DFT results

With r2SCAN, we obtain for Zr2NbWC4 (space group C2/m) an average volume per atom of 11.8 Å³ per atom.
With PET-OMat-S (machine-learned potential), we obtain for Li₃Au₅ intermetallic (space group P3m1) an elastic constant C44 of 12.66 GPa.